First-principles data

DD-r2SCANH predicts that rhombohedral CdSnO$_3$ (uniaxial [11$\bar{2}$0] strain of -0.75%) has a computed band gap of 3.77 eV. As measured, unstrained CdSnO3 (ilmenite, R-3) has a band gap of 3.07 eV.
SCAN gives tetragonal Ag$_2$CdGeS$_4$ (I$\bar{4}$, no. 82) (+2.25% isotropic strain within the (001) plane) a computed band gap of 1.16 eV. As measured, unstrained Ag2CdGeS4 (orthorhombic, Pna2_1, Pna21) has a band gap of 2.32 eV.
M06-SX gives AlGa2PO7 (Cm) a computed band gap of 6.61 eV.
HSE06 hybrid DFT predicts that hexagonal CsDyS$_2$ (P6$_3$/mmc, no. 194) has a computed band gap of 0.00 eV.
HSE06 hybrid DFT gives orthorhombic Hf$_2$TaVC$_4$ (Cmmm, no. 65) a computed band gap of 0.00 eV.
GGA-PBEsol predicts that CdZn3Te4 (P-4m2) (+1.6% biaxial strain in the (001) plane, other dimensions held) has a computed band gap of 0.90 eV.
DD-r2SCANH predicts that rhombohedral GaBiSbInO$_6$ (R3, no. 146) (at p = 2 GPa) has a computed band gap of 4.80 eV.
HSE12s gives tetragonal TaPd$_2$Ni (P4/mmm, no. 123) a computed band gap of 0.00 eV.